Computed values

C36 HfZn2 in P63/mmc, (10-12) surface | r2SCAN meta-GGA | surface energy 1.85 J/m²
TaGe in P2₁3, (210) surface | r2SCAN meta-GGA | surface energy 2.08 J/m²
BaSnS₂ in P2₁/c, (210) surface | r2SCAN meta-GGA | surface energy 0.38 J/m²
Na₂Se (sodium selenide) in P6₃/mmc, (10-11) surface | r2SCAN meta-GGA (remark: perhaps lowered by a distortion) | surface energy 0.32 J/m²
CaRh in Pm-3m, (111) surface | r2SCAN meta-GGA | surface energy 0.87 J/m²
MnAl₃ in P4₂/mnm, (212) surface | r2SCAN meta-GGA | surface energy 1.51 J/m²
Cu2B2TeSe3 in C2, (101) surface | r2SCAN meta-GGA | surface energy 0.35 J/m²
Cu₂GaAlTe₄ in I-4, (102) surface | r2SCAN meta-GGA | surface energy 0.43 J/m²
NiSeO4 in Cmcm, (011) surface | r²SCAN+U | surface energy 0.63 J/m²
Ba3SrCa2Mo2O12 in P-4m2, (100) surface | r2SCAN meta-GGA | surface energy 1.05 J/m²
MgRhSb in F-43m, (110) surface | DFT (PBEsol) | surface energy 1.08 J/m²
Na2HfSi2O7 in P-1, (121) surface | r2SCAN meta-GGA | surface energy 1.16 J/m²